First-principles data

1. 4H-SiC (space group P63mc), Mg on Si's site next to interstitial O, 4H polytype, charge +1, spin 1/2, on the quasi-cubic site of Si, about C1 symmetry, nucleus: Si with 4 C at 1.86 to 1.90 Å, 1.87 Å from the atom with the most spin: PBEsol on HSE06 geometries (remark: the isotropic part lacks core polarization) isotropic ²⁹Si hyperfine parameter A_iso 15.8 MHz, anisotropic part b of the silicon-29 hyperfine interaction (where A∥ = a + 2b) 0.17 MHz
2. c-Si, Bi–Zn complex (Bi_{Si}–Zn_{Si}), charge 0, spin 1/2, about Cs symmetry, nucleus: Si with 4 Si at 2.35 to 2.36 Å, 6.05 Å from the atom with the most spin, mean of 2 alike: PBEsol on HSE06 geometries (remark: probably depends on the cell's size; the isotropic part lacks core polarization) isotropic ²⁹Si hyperfine parameter A_iso -4.96 MHz, anisotropic part b of the silicon-29 hyperfine interaction (where A∥ = a + 2b) -3.25 MHz